Simulation summary

zinc-blende GaAs [F-43m], Mg on Ga's site next to a vacancy of As, charge +1, spin 1/2, about C3v symmetry, nucleus: As with 4 Ga at 2.44 to 2.47 Å, 6.01 Å from the atom with the most spin, mean of 3 alike / r2SCAN on HSE06 geometries (remark: this charge is never the stable one; not fully relaxed; rough, as it's sensitive to the k-mesh) / ⁷⁵As NQCC: 14.4 MHz